DFT results

| crystal | symmetry | case | experimental value | functional | CBM depth below vacuum [eV] |
|---|---|---|---|---|---|
| F$_6$InVZn | No. 5 | (001) surface, terminated by half a plane of In over 3 F, from the bulk band edges | - | HSE06 hybrid DFT | 3.2 |
| GeO$_5$Sc$_2$ | No. 15 | (001) surface, terminated by half a plane of O over GeO, Sc, half a plane of O and O, from the bulk band edges | - | HSE06 hybrid DFT | 2.7 |
| Al$_2$BaSe$_4$ | No. 66 | (001) surface, terminated by half a plane of Ba over Se, from the bulk band edges | - | HSE06 hybrid DFT | 0.7 |
| Zn2OS | I-42d | (101) surface, ending in half a plane of Zn over S, from the bulk band edges | - | r2SCAN meta-GGA | 4.6 |
| alpha-lanthanum scandium borate | - | (10$\bar{2}$) surface, terminated by half a plane of B$_4$O$_{12}$ over LaSc$_3$, from the bulk band edges | - | HSE06 hybrid DFT | 2.0 |
| CuHfSe$_3$Tl | No. 63 | (010) surface, terminated by half a plane of Tl over 2 Se, from the bulk band edges | - | HSE06 hybrid DFT | 3.0 |
| Bi$_2$Ge$_2$O$_7$ | No. 12 | (010) surface, terminated by Bi over 2 O, from the bulk band edges | - | HSE06 hybrid DFT | 2.9 |
| BaBiLaO$_6$Sr | No. 2 | (001) surface, terminated by O over BaSr, O and 2 O, from the bulk band edges | - | r2SCAN meta-GGA | 1.8 |
| AuLi$_3$S$_2$ | No. 72 | (010) surface, terminated by Li over S, from the bulk band edges | - | HSE06 hybrid DFT | 1.7 |
| GaInSe$_4$Zn | No. 82 | (100) surface, terminated by 2 Se over ZnInGa, from the bulk band edges | - | HSE06 hybrid DFT | 4.7 |
| pyrite platinum pernitride | - | (110) surface, terminated by PtN$_2$ (out of Pt$_2$N$_2$) over N, from the bulk band edges | - | r2SCAN meta-GGA | 3.6 |
| zinc tetracyanonickelate | No. 132 | (102) surface, terminated by N (out of CN) over C (out of CN) and CN, from the bulk band edges | - | r2SCAN meta-GGA | 3.3 |
| spinel MnSc$_2$Se$_4$ | - | (100) surface, terminated by half a plane of Mn over Sc$_2$Se$_4$, from the bulk band edges | - | HSE06 hybrid DFT | 4.2 |
| two-layer pseudowollastonite (CaSiO3) | C2/c | (110) surface, ending in half a plane of CaO2 over O, CaSiO, O, O, CaSi and 2 O, from the bulk band edges | - | r2SCAN meta-GGA | 1.1 |
| O$_4$RhScZn | No. 74 | (011) surface, terminated by half a plane of Sc over Zn, from the bulk band edges | - | HSE06 hybrid DFT | 1.4 |
| CsBeAsO4 | Pna21 | (110) surface, ending in half a plane of O over 2 Cs, from the bulk band edges | - | HSE06 hybrid DFT | 1.0 |
| InNi$_2$SbZr$_2$ | No. 122 | (001) surface, terminated by 2 Ni over Zr$_2$InSb, from the bulk band edges | - | HSE06 hybrid DFT | 3.8 |
| CoO$_4$Sb$_2$ | No. 84 | (210) surface, terminated by SbO$_2$ over SbO$_2$, SbO (out of SbO$_2$), O, Co$_2$Sb$_2$, O, O, 2 O (out of SbO$_2$), 2 O (out of SbO$_2$), Sb (out of SbO$_2$) and 2 Co, from the bulk band edges | - | r²SCAN+U | 4.1 |
| Cu$_4$K$_2$Se$_9$Y$_4$ | No. 12 | (001) surface, terminated by Se over Y, from the bulk band edges | - | r2SCAN meta-GGA | 4.1 |
| Zn2TeS | Cm | (11-3) surface, ending in Zn2TeS over Zn2TeS, from the bulk band edges | - | HSE06 hybrid DFT | 3.6 |
| Ba$_2$O$_{11}$Te$_2$V$_2$ | No. 11 | (100) surface, terminated by O (out of VO) over O, V (out of VO) and O, from the bulk band edges | - | r2SCAN meta-GGA | 4.7 |
| Ag2GaBSe4 | I-4 | (101) surface, ending in Se over B, from the bulk band edges | - | r2SCAN meta-GGA | 4.5 |
| B$_6$Ba$_2$MgO$_{12}$ | No. 148 | (01$\bar{1}$5) surface, terminated by 2 O over O, from the bulk band edges | - | r2SCAN meta-GGA | 0.7 |
| Ni$_3$O$_4$ | No. 65 | (111) surface, terminated by Ni over O, from the bulk band edges | - | HSE06 hybrid DFT | 4.0 |
| ordered Hg$_{0.5}$Cd$_{0.5}$S | No. 31 | (010) surface, terminated by CdS over CdS, from the bulk band edges | - | HSE06 hybrid DFT | 5.2 |
| Hf3Ni4Sb4 | I-42m | (101) surface, ending in half a plane of Sb over Ni, from the bulk band edges | - | r2SCAN meta-GGA | 3.9 |
| CaCoO$_8$Te$_2$ | No. 65 | (010) surface, terminated by 2 O over CaCoTe$_2$O$_4$, from the bulk band edges | - | r²SCAN+U | 5.7 |
| LaO$_8$P$_2$Sc | No. 164 | (01$\bar{1}$2) surface, terminated by 2 O over O, from the bulk band edges | - | HSE06 hybrid DFT | 3.0 |
| zircon gadolinium vanadate | - | (100) surface, terminated by O over GdVO$_2$, from the bulk band edges | - | r2SCAN meta-GGA | 4.5 |
| CaCrO$_7$P$_2$ | No. 2 | (001) surface, terminated by O over O, from the bulk band edges | - | HSE06 hybrid DFT | 2.0 |
| BiOSbSr$_4$ | No. 107 | (110) surface, terminated by half a plane of Sr over Sr$_2$BiSbO, from the bulk band edges | - | HSE06 hybrid DFT | 1.1 |
| polar orthorhombic hafnium oxide | No. 29 | (100) surface, terminated by O over O and Hf, from the bulk band edges | HfO2 (phase not stated): electron affinity = 2.5 eV | r2SCAN meta-GGA | 3.0 |